Computed values

Crystal & Symmetry & System & Method & Remark & Result \\
\hline
TiMo3S4Se4 & Pmm2 & neutral Mo vacancy (site 1 of 3), 24-atom cell & r²SCAN+rVV10 & - & density of states within about 0.4 eV of the Fermi level 0.140 states/eV per atom \\
Ti3Se4 & P63/m & S substituting for Se (4-fold site), 1 in 16 & DFT (r2SCAN) & - & density of states within about 0.4 eV of the Fermi level 0.595 states/eV per atom \\
L12 Al$_{3}$Sc & Pm$\bar{3}$m & Sc-site Ti ($\mathrm{Ti_{Sc}}$), with 6.25% titanium & DFT (r2SCAN) & - & density of states within about 0.4 eV of the Fermi level 0.305 states/eV per atom \\
MoSi$_{4}$Ti$_{3}$ & Pmmm & biaxially strained by -1.5% in the ordered crystal's own (010) plane & RPBE & - & density of states within about 0.4 eV of the Fermi level 0.605 states/eV per atom \\
ordered Zr$_{0.5}$Ti$_{0.5}$H$_{2}$ & C2/m & neutral O interstitial defect ($\mathrm{O_{i}}$), 24-atom simulation cell & DFT (PBEsol) & - & density of states within about 0.4 eV of the Fermi level 0.348 states/eV per atom \\
GeMg$_{5}$ & R32 & Mg-site Zn ($\mathrm{Zn_{Mg}}$) (next to 3 Ge and 9 Mg), substituted fraction x = 1/20 & RPBE & doubtful & density of states within about 0.4 eV of the Fermi level 0.440 states/eV per atom \\
HfTaNbC3 & P3m1 & neutral C interstitial, 24-atom cell & DFT (PBE) & - & density of states within about 0.4 eV of the Fermi level 0.275 states/eV per atom \\
MoSe$_{8}$TaW$_{2}$ & Pmm2 & neutral Se vacancy defect ($\mathrm{v_{Se}}$) (site 3 of 4), 24-atom simulation cell & optB88-vdW & - & density of states within about 0.4 eV of the Fermi level 0.178 states/eV per atom \\
SnWO4 & I41md & neutral W vacancy, 24-atom cell & DFT (PBEsol) & - & density of states within about 0.4 eV of the Fermi level 0.170 states/eV per atom \\
ordered TiSi$_{0.875}$Ge$_{0.125}$ & C2/m & neutral Ti vacancy defect ($\mathrm{v_{Ti}}$) (site 1 of 3), 32-atom simulation cell & DFT (PBE) & - & density of states within about 0.4 eV of the Fermi level 0.626 states/eV per atom \\
AlSi$_{2}$Y$_{2}$ & C2/m & neutral Al vacancy defect ($\mathrm{v_{Al}}$), 35-atom simulation cell & DFT (r2SCAN) & - & density of states within about 0.4 eV of the Fermi level 0.462 states/eV per atom \\
ordered Ga$_{0.5}$Al$_{0.5}$Ni & Fm$\bar{3}$m & neutral Ga vacancy defect ($\mathrm{v_{Ga}}$), 32-atom simulation cell & rVV10 & - & density of states within about 0.4 eV of the Fermi level 0.491 states/eV per atom \\
Si$_{3}$Ti$_{2}$Zr$_{3}$ & P6$_{3}$/mcm & Zr-site W ($\mathrm{W_{Zr}}$), substituted fraction x = 1/12 & DFT (PBE) & - & density of states within about 0.4 eV of the Fermi level 0.647 states/eV per atom \\
TaTi$_{3}$ & Fm$\bar{3}$m & - & DFT-LDA & - & density of states within about 0.4 eV of the Fermi level 1.834 states/eV per atom; largest spin moment on one atom 0.000 μB \\
ordered Hf$_{0.75}$Ti$_{0.25}$Si$_{2}$ & C222 & - & optB88-vdW & - & density of states within about 0.4 eV of the Fermi level 0.331 states/eV per atom \\
monoclinic BaBiO$_{3}$ & C2/m & - & DFT (r2SCAN) & - & density of states within about 0.4 eV of the Fermi level 0.062 states/eV per atom \\
N$_{4}$TaTi$_{2}$W & P3m1 & N-site O ($\mathrm{O_{N}}$) (site 8 of 8), with 12.5% oxygen & TPSS & - & density of states within about 0.4 eV of the Fermi level 0.402 states/eV per atom \\
TiIrO4 & Cmmm & N substituting for O (next to 2 Ir and 1 Ti), 1 in 16 & DFT (PBE) & - & density of states within about 0.4 eV of the Fermi level 0.355 states/eV per atom \\
ordered NbS$_{0.5}$Se$_{1.5}$ & P$\bar{6}$m2 & - & PBE+D3(BJ) & doubtful & density of states within about 0.4 eV of the Fermi level 0.715 states/eV per atom \\
S$_{2}$SbSe$_{2}$Ta & P$\bar{6}$m2 & neutral antisite Sb on the Se sublattice ($\mathrm{Sb_{Se}}$), 24-atom simulation cell & r²SCAN+rVV10 & - & density of states within about 0.4 eV of the Fermi level 0.291 states/eV per atom \\
half-Heusler CuMgSb & - & - & revPBE & - & density of states within about 0.4 eV of the Fermi level 0.135 states/eV per atom \\
HfWTi2O8 & Cmm2 & - & DFT (r2SCAN) & - & density of states within about 0.4 eV of the Fermi level 0.272 states/eV per atom; spin polarisation near the Fermi level 71.15 %; largest spin moment on one atom 0.954 μB \\
bcc Mo & - & - & WC & - & density of states within about 0.4 eV of the Fermi level 0.674 states/eV per atom \\
GeNiPd & P4/nmm & Pd-site Fe ($\mathrm{Fe_{Pd}}$), with 25% iron & SCAN & - & density of states within about 0.4 eV of the Fermi level 0.357 states/eV per atom; spin polarisation near the Fermi level -38.12 %; net spin moment of the cell 2.009 μB; largest spin moment on one atom 2.637 μB \\